Computed values

Compound & Case & Functional & Remark & Transition level above valence band of Ge (0/-1) [eV] & Transition level below conduction band of Ge (0/-1) [eV] & Transition level above valence band of amorphous GeO2 (0/-1) [eV] & Transition level below conduction band of amorphous GeO2 (0/-1) [eV] \\
\hline
interstitial H near the Ge(001)/GeO2 interface & 7.7 Å from interface 2 into the Ge, q = +1: bonded to 2 Ge, q = -1: bonded to 1 Ge & HSE06 & one site in one model; a metastable level; its depth differs with its charge; this method missed its lab check & 0.22 & 0.45 & 3.41 & 1.77 \\